First-principles data

Si–Ge bond oxidation by H2O2 in aqueous solution for the Si(OSiH3)(GeH3)2-GeH3 cluster model of SiGe beneath its native oxide, extra explicit H2O: 3, etchant: 1 mol/L, reaction type: multistep oxidation; ωB97M-V/C-PCM//B3LYP-D4 (remark: this method missed its lab check; ωB97M-V's barriers for Ge and SiGe are far above those from measured etch rates); Gibbs energy barrier at 25 °C (largest rise from the reactants or any minimum reached first): 108.2 kJ/mol; log10 of the Eyring rate per bond in s⁻¹ (25 °C, 1 mol/L of etchant): -6.2
the aqueous cleavage of the Ge-H bond of Ge(SiH3)3-H (a cluster model of SiGe) by F⁻, 3 further explicit waters, etchant at 1 mol/L, an alternative to the lowest path found, direct path with no adduct; LC-ωPBE-D3(BJ)/SMD//B3LYP-D4 (remark: this method missed its lab check; ωB97M-V's barriers for Ge and SiGe are far above those from measured etch rates); Gibbs energy barrier at 25 °C (largest rise from the reactants or any minimum reached first): 203.5 kJ/mol
HF-mediated Si–N bond breaking with H3O⁺ participation in the SiF3-NH2 cluster model of SiN_x in aqueous media, reactants plus 3 explicit H2O, preformed etchant complex conc. 1 M, associative mechanism; LC-ωPBE-D3(BJ)/SMD//B3LYP-D4 (remark: this method missed its lab check; ωB97M-V's Si-N barriers are far below those from measured etch rates); Gibbs energy barrier at 25 °C (largest rise from the reactants or any minimum reached first): 80.8 kJ/mol; log10 of the Eyring rate per bond in s⁻¹ (25 °C, 1 mol/L of preassociated etchant): -1.4
aqueous cleavage of the Si-Si bond of Si(SiH3)(CH3)(OH)-SiH3 (a cluster model of silicon with carbon) by HF, explicit solvation by 3 further H2O, 1 mol dm⁻³ etchant, direct mechanism involving no adduct, as an alternative to the lowest route found; PBE0-D3(BJ)/SMD//B3LYP-D4 (remark: this method missed its lab check); Gibbs energy barrier at 25 °C (largest rise from the reactants or any minimum reached first): 95.4 kJ/mol
aqueous cleavage of the Si-F bond of Si(OSiH3)2(OH)-F (a cluster model of fluorinated SiO2) by water, +3 explicit H2O, pure H2O, associative, not the lowest path found; ωB97M-V/C-PCM//B3LYP-D4 (remark: this method missed its lab check); Gibbs energy barrier at 25 °C (largest rise from the reactants or any minimum reached first): 86.8 kJ/mol
aqueous cleavage of the Si-Si bond of Si(AsH2)(SiH3)(OH)-SiH3 (a cluster model of silicon with arsenic) by F⁻, with 3 extra explicit water molecules and 1 M etchant, via an associative route; ωB97M-V/SMD//B3LYP-D4 (remark: this method missed its lab check); Gibbs energy barrier at 25 °C (largest rise from the reactants or any minimum reached first): 66.5 kJ/mol; log10 of the Eyring rate per bond in s⁻¹ (25 °C, 1 mol/L of etchant): 1.1; log10 of the second-order Eyring rate constant per bond in L mol⁻¹ s⁻¹ (25 °C, dilute limit): 1.1
the aqueous cleavage of the Si-N bond of Si(NH2)3-NHSiH3 (a cluster model of silicon nitride) by HCl, 3 further explicit waters, etchant at 1 mol/L, its parts already together, an alternative to the lowest path found, direct path with no adduct; DLPNO-CCSD(T)/CBS//B3LYP-D4 plus ωB97M-V/SMD solvation (remark: this method missed its lab check; ωB97M-V's Si-N barriers are far below those from measured etch rates); Gibbs energy barrier at 25 °C (largest rise from the reactants or any minimum reached first): 139.9 kJ/mol
the aqueous cleavage of the Si-O bond of Si(OH)3-OSn(OH)3 (a cluster model of a silicate of Sn) by HF with H3O⁺, 3 further explicit waters, etchant at 1 mol/L, its parts already together, associative path; LC-ωPBE-D3(BJ)/SMD//B3LYP-D4 (remark: this method missed its lab check; the metal has fewer neighbors than in many solids, so may react far more easily than its film; the metal may hold too few waters; forms with a further bridge, which can be much lower, were left out); Gibbs energy barrier at 25 °C (largest rise from the reactants or any minimum reached first): 46.5 kJ/mol; log10 of the Eyring rate per bond in s⁻¹ (25 °C, 1 mol/L of preassociated etchant): 4.6
reaction of SiH2(GeH3)–GeH3 (model compound for SiGe) with HF and the H3O⁺ ion that cleaves the Si–Ge linkage in water, microsolvated by 3 additional H2O, c(preassociated etchant) = 1 mol/L, direct path without an adduct; ωB97M-V/C-PCM//B3LYP-D4 (remark: this method missed its lab check; ωB97M-V's barriers for Ge and SiGe are far above those from measured etch rates); Gibbs energy barrier at 25 °C (largest rise from the reactants or any minimum reached first): 157.1 kJ/mol; log10 of the Eyring rate per bond in s⁻¹ (25 °C, 1 mol/L of preassociated etchant): -14.7
the aqueous cleavage of the Si-O bond of SiF3-OGe(OH)3 (a cluster model of SiGe's oxide) by HF, 3 further explicit waters, etchant at 1 mol/L, associative path; r2SCAN-D4/SMD//B3LYP-D4 (remark: this method missed its lab check); Gibbs energy barrier at 25 °C (largest rise from the reactants or any minimum reached first): 28.0 kJ/mol; log10 of the Eyring rate per bond in s⁻¹ (25 °C, 1 mol/L of etchant): 7.9
oxidation of the Si–Ge bond in Si(OSiH3)3-GeH3 (a cluster model of native-oxide-covered SiGe) by aqueous peracetic acid, extra explicit H2O: 3, etchant: 1 mol/L, reaction type: multistep oxidation; ωB97M-V/SMD//B3LYP-D4 (remark: this method missed its lab check; ωB97M-V's barriers for Ge and SiGe are far above those from measured etch rates); Gibbs energy barrier at 25 °C (largest rise from the reactants or any minimum reached first): 86.4 kJ/mol; log10 of the Eyring rate per bond in s⁻¹ (25 °C, 1 mol/L of etchant): -2.3; log10 of the second-order Eyring rate constant per bond in L mol⁻¹ s⁻¹ (25 °C, dilute limit): -2.3
aqueous cleavage of the Si-As bond of Si(OH)3-AsH2 (a cluster model of arsenic-doped silicon) by HF, associative alternative to the lowest reaction path identified, at 1 M etchant with 3 more explicit waters; r2SCAN-D4/SMD//B3LYP-D4 (remark: this method missed its lab check); Gibbs energy barrier at 25 °C (largest rise from the reactants or any minimum reached first): 53.9 kJ/mol